First-principles data

- triclinic Sr3CaGa8(SeO3)16 (P1, #1): hybrid DFT (HSE06) E_form -1.38 eV/atom
- YZr4N4 (I4/m): DFT (r2SCAN) elongation of the equilibrium morphology 1.05, flatness of the equilibrium crystal shape 1, surface area fraction of the dominant form on the equilibrium crystal shape 58 %, Wulff-shape surface energy Σγ_hkl A_hkl/ΣA_hkl 1.52 J/m², formation energy ΔEf for a 5 nm crystallite -1.542 eV/atom, Wadell sphericity of the Wulff polyhedron 0.83
- orthorhombic Ac2Ir3Ga5 (Ibam, #72): DFT (r2SCAN) theoretical density 11.53 g/cm3, energy relative to competing phases 6 meV atom⁻¹, cohesive energy (E_coh) 5.02 eV/atom, electronic density of states at the Fermi level N(EF) 0.45 per eV per atom
- orthorhombic Ti6MoRh5 (Cmmm, #65): DFT (r2SCAN) modulus of elasticity in shear 59 GPa, elastic modulus (E) 162 GPa
- TaPd (P4/nmm), (001) surface: RPBE RPBE-calculated hydrogen adsorption energy ΔE_H* -0.11 eV, E_ads of CO (RPBE) -0.66 eV, DFT-RPBE adsorption energy of atomic hydrogen minus that of CO 0.55 eV
- CaTi4Rh5 (P4/mmm): the RPA on formation and cohesion (on r2SCAN's orbitals) (remark: from hcp Ti) RPA formation energy -0.67 eV/atom
- tetragonal MgTi4N5 (I4/m, #87): DFT (r2SCAN) theoretical density 5.00 g/cm3, energy relative to competing phases -2 meV atom⁻¹, cohesive energy (E_coh) 6.25 eV/atom, electronic density of states at the Fermi level N(EF) 0.26 per eV per atom
- monoclinic Be35MoSe36 (Cm, #8): DFT (r2SCAN) bulk modulus B0 61 GPa
- NaSrSnNbO6 (P21): r2SCAN+rVV10 E_form -2.68 eV/atom
- rhombohedral Ca3Al2O6 (R-3, #148): DFT (r2SCAN) net magnetization 0.00 μ_B/atom
- orthorhombic Sr2GeO4 (Pna21, #33), interstitial calcium atom (Ca_{i}): DFT (r2SCAN) voltage for inserting one calcium atom -0.42 V, partial atomic volume of a single added Ca atom 27.1 Å^3, change in total cell magnetisation on addition of one calcium atom 0.00 Bohr magnetons
- orthorhombic VWAsP (Pmn21, #31): r2SCAN+rVV10 bulk modulus B0 165 GPa